DFT results

| compound | symmetry | system | method | remark | result |
|---|---|---|---|---|---|
| tetragonal Ge2TiY2 | P4/mbm, No. 127 | - | r2SCAN+SOC | - | magnetocrystalline anisotropy constant -0.021 MJ/m³; magneto-crystalline anisotropy energy E_MCA -0.015 meV per magnetic atom |
| Rb2WO4 | C2/m | F on O's site, site 4i at 0.41 0 0.65 | r2SCAN with HSE06 band edges | - | classical barrier height Eb for nonradiative h⁺ capture at q = 0 0.86 eV |
| monoclinic HgLiNaSe2 | C2/m, No. 12 | - | r2SCAN+rVV10 | - | Vzz(Hg) 51.8 ×10²¹ V/m²; mercury electric field gradient (EFG) asymmetry parameter 0.32; magnitude of the Hg quadrupole coupling constant 485 MHz; highest Hg NQR frequency 246 MHz |
| orthorhombic AuIn4PdSr2 | Amm2, No. 38 | - | r²SCAN | - | Vzz(Au) -10.0 ×10²¹ V/m²; gold electric field gradient (EFG) asymmetry parameter 0.97 |
| Ba4RhPd | C2/c | - | r2SCAN+rVV10 | - | ΔHf -0.28 eV atom⁻¹ |
| Cu2Au2Zn3 | R-3m | - | r²SCAN | - | Vzz(Au) 2.81 ×10²¹ V/m²; gold electric field gradient (EFG) asymmetry parameter 0.00 |
| rhombohedral Ce3K3S8Zr | R-3m, No. 166 | - | r2SCAN+rVV10 shifted to the HSE06 gap | - | ordinary-ray index of refraction at a wavelength of 589 nm 2.18; real part of the refractive index for E ∥ c at 589 nm 1.99 |
| monoclinic AgInSSe | Cc, No. 9 | point defect Mn_In, growth conditions most conducive to defect formation | r2SCAN+rVV10 with HSE06 band edges | further charges may be stable | ΔHf (EF = E_VBM + Eg/2) 0.71 eV |
| tetragonal Au2InSc3 | P4/mmm, No. 123 | - | r²SCAN | - | Vzz(Au) 3.32 ×10²¹ V/m²; gold electric field gradient (EFG) asymmetry parameter 0.00; magnitude of the Au quadrupole coupling constant 44.0 MHz; highest Au NQR frequency 22.0 MHz |
| monoclinic AgO6Sr5 | C2/m, No. 12 | - | r2SCAN shifted to the HSE06 gap | - | direct-transition absorption coefficient α(589 nm) 15 per μm |
| orthorhombic HfTe5 | Cmcm, No. 63 | holes | r2SCAN+SOC | The undoped crystal's own electrons and holes change the coefficient by 10 μV/K or more up to 10¹⁹ per cm³ at 300 K, up to 10²⁰ at 600 K and up to 10²⁰ at 900 K, and the second set's often at heavier doping and lower temperature too. Those values, of which some even have their sign reversed, hang on the overlap, and on giving electrons and holes the same relaxation time. r2SCAN can close a real gap. HSE06 gives these bands a gap of 0.06 eV | Seebeck coefficient at 300 K and a carrier concentration of 1e+20 cm⁻³ 73 μV/K |
| tetragonal Au2Rh2V | I4/mmm, No. 139 | - | r2SCAN+SOC | - | magnetocrystalline anisotropy constant 0.046 MJ/m³; magneto-crystalline anisotropy energy E_MCA 0.022 meV per magnetic atom |
| monoclinic AgHgS | C2/m, No. 12 | - | r2SCAN+rVV10 | - | Vzz(Hg) -66.8 ×10²¹ V/m²; mercury electric field gradient (EFG) asymmetry parameter 0.04; magnitude of the Hg quadrupole coupling constant 625 MHz; highest Hg NQR frequency 313 MHz |
| orthorhombic MnNiPdPt | Pmmm, No. 47 | - | r²SCAN | - | palladium electric field gradient (EFG) asymmetry parameter 0.25 |
| HgAu2F8 | P4/mcc | - | r2SCAN+SOC | - | carrier concentration n = p in the undoped material at 900 K 2.8e+15 cm⁻³ |
| tetragonal CrGaNi14 | P4/mmm, No. 123 | - | r2SCAN+SOC | - | Cr orbital moment for magnetization along the c axis 0.003 μB; Cr orbital moment for magnetization along the a axis 0.006 μB |